First-principles data

## otherwise H-covered Si(001)-2×1, reaction Br* + H* → HBr(g) (recombinative desorption) at neighbouring atoms of two dimers in one row (Si-Br and Ge-H), 2.36 nm² cell
rev-vdW-DF2//r²SCAN+rVV10 results
remark: r2SCAN+rVV10 missed its lab check on barriers; no saddle was found
activation barrier: 2.81 eV

## Nb (niobium) (No. 229), interstitial Ru
DFT-r2SCAN results
remark: not checked against measurements
solution energy (against bulk Ru): 2.27 eV

## wurtzite Al<sub>0.83</sub>Sc<sub>0.17</sub>N alloyed with La at 16.7% of the cation sites, unstressed single-domain crystal, disorder represented by a single Al<sub>32</sub>Sc<sub>8</sub>La<sub>8</sub>N<sub>48</sub> quasirandom cell
DFT (LDA) results
remark: not checked against measurements
elastic constant C11: 226 GPa
elastic constant C12: 140 GPa
elastic constant C13: 115 GPa
elastic constant C33: 212 GPa
elastic constant C44: 61 GPa

## Rh + Rh system (two neutral atoms in free space), lowest unrestricted SCF solution located
scalar-relativistic LDA results
remark: unlike r2SCAN's
net number of unpaired spins (1.2 Å apart): 0.00
net number of unpaired spins (1.3 Å apart): 0.00

## otherwise H-terminated Si(110), reaction GeH3SiH3(g) → GeH3* + SiH3* (dissociative adsorption) at two bonded surface atoms (bare Si and bare Si), 1.25 nm² supercell
HSE06-D3(BJ)//r²SCAN+rVV10 results
remark: not checked against measurements
adsorption energy before reaction (negative if bound): -0.70 eV
reaction energy (from the separated reactants to the product): -2.77 eV

## net ALD reaction MoBr<sub>4</sub>(g) + 8 SiH<sub>2</sub>Cl<sub>2</sub>(g) → MoSi<sub>2</sub>(s) + 8 H<sub>2</sub>(g) + 2 SiBr<sub>2</sub>(g) + 4 SiCl<sub>4</sub>(g)
r²SCAN+rVV10//rev-vdW-DF2 results
remark: this method missed its lab check, putting depositions too far uphill
electronic reaction energy: -0.49 eV
reaction free energy with each gas at 1 bar (200 °C): -2.83 eV
reaction free energy with each gas at 1 bar (300 °C): -3.23 eV
reaction free energy with each gas at 1 bar (400 °C): -3.65 eV

## reaction HfOF(g) → HfF(g) + O(g)
ωB97M-V//ωB97X-D3(BJ) results
remark: not checked against measurements
bond dissociation energy at 0 K: 7.05 eV

## Na_i in amorphous TiSi<sub>2</sub>O<sub>6</sub>, electron chemical potential at midgap
r²SCAN+rVV10 on r²SCAN geometries results
remark: not checked against measurements; a learned potential made the glass
most stable charge state: 1 e